Formula & Symmetry & System & Theory & Remark & Result & observed \\
\hline
Rh$_2$SnAs & P2$_1$/m, #11 & - & r2SCAN+rVV10 & - & B$_0$ 162 GPa & - \\
Ti$_2$Ta$_2$Re$_2$AgIn & Pmma, #51 & - & DFT (r2SCAN) & - & rigidity modulus 82 GPa; Young modulus 210 GPa & - \\
Pd$_{12}$Cu$_3$Sn$_4$ & P6$_3$/m, #176 & - & DFT (r2SCAN) & - & B$_0$ 162 GPa & - \\
Ti5Ge4 & P63/mcm & interstitial O & DFT (r2SCAN) & - & interstitial oxygen binding energy 2.00 eV; V(host + one O atom) − V(host) 10.2 Å^3; ΔM$_{tot}$ of the cell on adding one O atom 0.71 Bohr magnetons & - \\
6H-gallium arsenide & - & - & DFT (r2SCAN) & - & ΔE$_f$ -0.45 eV/atom & GaAs (zincblende, F-43m): formation enthalpy = -74.1 kJ/mol (298.15 K) \\
CuNi$_{16}$IrO$_{18}$ & P312, #149 & - & r2SCAN+U & - & theoretical density 7.35 g/cc; E$_{hull}$ (compound itself excluded from the hull) 77 meV per atom & - \\
Ti$_{22}$Ta$_2$O$_{49}$ & Pm, #6 & - & r2SCAN+U & - & relative mass loss Δm/m$_0$ for the first O$_2$ release step 0.7 % & - \\
Gd2Sn2O7 & Fd-3m & (211) surface & DFT (r2SCAN) & may be polar & γ$_{surf}$ 1.91 J m⁻² & - \\
(112) tetragonal pentamolybdenum trisilicide surface & - & - & DFT (r2SCAN) & - & vacuum work function 4.20 eV & - \\
BaLa2Fe2O7 & P42/mnm & - & r2SCAN+U & - & B$_0$ 146 GPa & - \\
Ti5Re3Ru & P3m1 & - & DFT (r2SCAN) & - & rigidity modulus 96 GPa; Young modulus 250 GPa & - \\
RbMn$_7$Ge$_2$ & Cmcm, #63 & - & DFT (r2SCAN) & - & theoretical density 4.97 g/cc; E$_{hull}$ (compound itself excluded from the hull) 75 meV per atom; atomisation energy per atom 3.17 eV/atom; density of states at the Fermi energy 0.43 per eV per atom & - \\
Ti$_2$W$_7$N$_{10}$ & Pm, #6 & - & DFT (r2SCAN) & - & V/N 11.0 Å³ per atom & - \\
(10-14) CsDyTe$_2$ surface & R-3m, #166 & - & DFT (r2SCAN) & 4f levels left out & ionization potential 4.42 eV & - \\
NaCaIr$_2$O$_6$ & Pmmn, #59 & - & DFT (r2SCAN) & - & V/N 11.3 Å³ per atom & - \\
TiNbV2O9Cl & P4/n & - & r2SCAN+U+rVV10 & - & V/N 14.0 Å³ per atom & - \\
BeSiP$_2$ & Cmmm, #65 & - & DFT (r2SCAN) & - & B$_0$ 91 GPa & - \\
Bi$_2$O$_3$ (bismuth(III) oxide) & P23, #195 & - & DFT (r2SCAN) & - & rigidity modulus 26 GPa; Young modulus 66 GPa & Bi2O3 (β (tetragonal)): Young's modulus = 90 GPa (490 nm film on fused quartz, (021) oriented, nanoindentation) \\
Ta$_3$Ru$_4$Cd$_2$ & I4/mmm, #139 & - & DFT (r2SCAN) & - & theoretical density 13.10 g/cc; atomisation energy per atom 5.99 eV/atom; density of states at the Fermi energy 0.34 per eV per atom & - \\
Ra$_5$Hg$_3$Sb & Cmmm, #65 & - & r2SCAN+rVV10 & - & ΔE$_f$ -0.62 eV/atom & - \\
TlFe(CO$_3$)(TeO$_3$) & P1, #1 & - & r2SCAN+U+rVV10 & - & maximum local magnetic moment 3.86 Bohr magnetons; magnetic polarization J 0.00 T; min(E$_{non}$-FM) − E$_{FM}$ -19 meV per magnetic atom & - \\
(010) CuBe$_2$AlS$_4$ surface & Pmn2$_1$, #31 & - & DFT (r2SCAN) & - & γ$_{surf}$ 0.52 J m⁻² & - \\
Pb$_2$LaCl$_2$F$_5$ & I4/mmm, #139 & - & r2SCAN+rVV10 & - & ΔE$_f$ -3.01 eV/atom & - \\
MgSc$_2$O$_4$ & R3m, #160 & - & derived from HSE06, and from the study of self-trapping (r2SCAN, with the carrier's self-interaction removed), with any spin-orbit correction & - & calculated separation of the self-trapped hole level from the CBM (any SOC correction included in the gap) 3.83 eV & - \\